Relaxed structures from a DFT study of the aqueous cleavage of the Zr-O bond of Zr(OH)3-OZr(OH)3 (a cluster model of ZrO2) by HF2⁻; 1 further explicit water

They can include metastable forms and fragments. Learned potentials proposed many of the starting structures.

The reactants' complex (2 F, 9 H, 8 O and 2 Zr atoms, charge -1, singlet), relaxed in B3LYP-D4 in a continuum of water:
21
pbc="F F F"
O -0.894 2.694 -0.896
Zr -1.489 1.553 0.604
O -2.57 0.044 -0.074
O -2.493 2.683 1.922
O 0.155 0.735 1.383
Zr 1.45 -0.517 0.638
O 3.02 0.564 0.01
O 0.257 -2.413 0.387
O 2.316 -1.449 2.172
F -1.401 -1.944 -1.382
F 0.732 1.596 -2.611
O 0.778 -0.519 -1.444
H -0.277 2.333 -1.594
H -2.198 -0.718 -0.591
H -3.113 2.357 2.59
H 3.01 1.142 -0.767
H -0.509 -2.345 -0.294
H 2.608 -2.353 2.35
H -0.074 -2.848 1.188
H -0.079 -0.996 -1.616
H 0.769 0.4 -1.974

The products' complex (2 F, 9 H, 8 O and 2 Zr atoms, charge -1, singlet), relaxed in B3LYP-D4 in a continuum of water:
21
pbc="F F F"
O 1.415 -1.841 -2.734
Zr 1.277 -0.205 -1.551
O 2.755 0.814 -2.46
O 1.603 -1.056 0.203
O 0.964 1.694 -0.275
Zr -1.83 -0.052 1.868
O -2.348 0.302 0.001
O -0.381 1.454 1.905
O -0.289 -1.38 2.137
F -2.874 0.931 3.272
F -3.088 -1.617 2.196
O -0.642 0.239 -2.119
H 1.018 -2.71 -2.584
H 3.526 1.17 -1.996
H 0.939 -1.197 0.926
H -1.747 0.279 -0.789
H 0.172 1.65 2.674
H -0.512 -2.307 2.304
H 0.435 1.621 0.596
H 0.639 2.485 -0.731
H -1.03 -0.27 -2.846

An intermediate (2 F, 9 H, 8 O and 2 Zr atoms, charge -1, singlet), relaxed in B3LYP-D4 in a continuum of water:
21
pbc="F F F"
O 2.155 0.354 0.502
Zr 1.126 0.925 -1.2
O 0.298 -0.576 -2.228
O 0.43 2.824 -1.498
O -0.614 0.854 0.161
Zr -1.616 -0.763 1.178
O -3.491 -0.226 0.693
O -1.303 -1.947 -0.475
O 0.577 -1.226 1.832
F -1.596 0.392 2.854
F -1.994 -2.379 2.324
O 2.741 1.178 -2.336
H 3.1 0.152 0.448
H -0.323 -1.133 -1.693
H 0.949 3.433 -2.043
H -4.067 0.395 1.158
H -0.949 1.734 0.39
H 0.862 -2.146 1.729
H -1.04 -2.877 -0.491
H 1.265 -0.658 1.352
H 3.493 1.688 -2.656

An intermediate (2 F, 9 H, 8 O and 2 Zr atoms, charge -1, singlet), relaxed in B3LYP-D4 in a continuum of water:
21
pbc="F F F"
O -0.601 -3.46 0.136
Zr -0.666 -1.58 -0.619
O -2.485 -1.857 -1.467
O 1.558 -1.556 0.111
O -1.002 -0.136 0.642
Zr -0.218 1.706 1.008
O 1.692 0.814 1.05
O 0.264 1.84 -1.314
O -0.641 1.761 2.988
F 0.748 3.512 1.062
F -1.875 2.69 0.352
O 0.22 -0.654 -2.233
H 0.129 -3.856 0.631
H -3.05 -1.18 -1.863
H 1.776 -2.183 0.817
H 2.497 1.324 0.884
H 0.28 0.937 -1.753
H -1.067 1.042 3.475
H -0.364 2.374 -1.823
H 1.72 -0.619 0.498
H 1.084 -0.92 -2.58

An intermediate (2 F, 9 H, 8 O and 2 Zr atoms, charge -1, singlet), relaxed in B3LYP-D4 in a continuum of water:
21
pbc="F F F"
O 0.938 -0.092 2.007
Zr -0.882 -0.768 1.375
O -1.919 -0.076 2.968
O 0.455 -2.006 -0.042
O -1.41 0.512 -0.028
Zr -0.524 1.656 -1.371
O -0.225 3.562 -0.787
O 1.491 1.227 -0.315
O 0.425 0.685 -2.853
F -2.128 2.06 -2.505
F 2.18 -0.916 -1.505
O -1.934 -2.498 1.321
H 1.706 -0.652 2.192
H -2.688 -0.486 3.386
H 1.17 -1.586 -0.638
H 0.6 4.059 -0.886
H 1.899 0.426 -0.767
H 1.093 0.016 -2.584
H 1.369 0.915 0.619
H 0.014 -2.685 -0.575
H -1.631 -3.354 0.988
